Computed values

## CuMoO3 (space group P-1, no. 2)
r2SCAN+U results
largest atomic magnetic moment: 0.97 Bohr magnetons
saturation magnetic polarisation Js: 0.20 T

## BaSr2La3Te6 (space group P-4m2, no. 115)
r2SCAN+rVV10 results
V/N: 35.9 Å^3/atom

## anatase-type ZrO2
DFT-r2SCAN results
computed band gap Eg: 4.48 eV
experimental value: ZrO2 (phase not stated): band gap 5.8 eV (gate oxide)

## KHf2TiN4 (space group R-3m, no. 166)
DFT-r2SCAN results
magnetization M: 0.00 μ_B/atom

## α-Ti3O5
DFT-r2SCAN results
largest atomic magnetic moment: 0.52 Bohr magnetons
saturation magnetic polarisation Js: 0.25 T
unsigned degree of spin polarisation at EF: 100 %
magnetic energy difference ΔE = E_other − EFM (lowest-energy other order): 5 meV per magnetic atom

## Cu3Cd2Zn2Al3Te8Se2 (space group C2, no. 5)
DFT-r2SCAN results
G: 24 GPa
Young's modulus: 62 GPa

## CsBa6HfRu4O18 (space group R3m, no. 160)
r2SCAN+rVV10 results
G: 41 GPa
Young's modulus: 105 GPa

## Nb4Re (space group I4/m, no. 87)
DFT-r2SCAN results
G: 64 GPa
Young's modulus: 174 GPa